Simulation summary

Formula & Space group & Method & Remark & Result & measured \\
\hline
Ti-Mo-Ru compound TiMoRu & P4/nmm & GGA-PBEsol & - & lowest optical phonon at the zone centre (negative if imaginary) 103.9 cm⁻¹; resistivity from phonons at 300 K (in the basal plane) 17.61 μΩ cm; resistivity from phonons at 300 K (along c) 42.48 μΩ cm; electron-phonon coupling constant λ 0.485; electrons' mean free path at 300 K 6.502 nm & - \\
Ir-Pt-Cu-Al compound Ir2PtCuAl2 & C2 & r2SCAN+rVV10 & - & volume 13.7 Å³ per atom & - \\
molybdenum carbide (Mo3C2) & C2/m & optB86b-vdW & doubtful: it includes the strain energy of another functional's geometry & energy of formation -0.11 eV per atom & Mo3C2 (phase not stated): formation enthalpy -64 kJ/mol \\
ordered PbSnSe1.5Te0.5 & Cm & r²SCAN & - & energy of formation -0.50 eV per atom & - \\